ilmenite-type O3TiZn in No. 148 was studied in r2SCAN, where its ω_max(Γ) without LO-TO splitting equals 704 cm⁻¹, its wavenumber of the most intense Raman band in the 120–400 cm⁻¹ region equals 335 cm⁻¹, its absolute Raman efficiency of the dominant line in the 120–400 cm⁻¹ window equals 395.5 10⁻⁹ per cm and steradian, its total Raman scattering efficiency in the 120–400 cm⁻¹ range (excluding LO modes) equals 1112.8 10⁻⁹ per cm and steradian and its integrated intensity of the strongest Raman peak between 120 and 400 cm⁻¹ relative to the whole spectrum equals 17 %. Ga5O14SiSm3 in No. 143 was studied in r2SCAN (remark: 4f moments left out), where its total magnetic moment per atom equals 0.00 μ_B/atom.